Simulation summary

Within mBEEF, Hg2 Mg3 S4 Se1 (R3m) is found to have a hole mass (harmonic mean over directions) of 0.337 m_e.
Within HISS, coloradoite (mercury telluride) (at 2 GPa) is found to have a theoretical band gap of 0.37 eV. As measured, HgTe (zincblende, F-43m) at ambient pressure has a band gap of 0.0 eV (298 K, zero-gap, direct).
As2 Li2 Rb1 Sc1 (P-3m1) (on the lattice of RbLi2ScSb2) was studied in HSE03, where its theoretical band gap equals 1.16 eV.
Within r2SCAN, Hg4 Mg1 S4 Se1 (R3m) (-0.8% biaxial strain in the (0001) plane) is found to have a lattice constant a of 4.170 Å, a lattice constant c of 51.47 Å, a density of 6.646 g/cm³, a mean distance to the nearest neighbour of 2.536 Å, a shortest distance from Mg to its first shell of neighbours of 2.447 Å and a longest distance from Mg to its first shell of neighbours of 2.549 Å.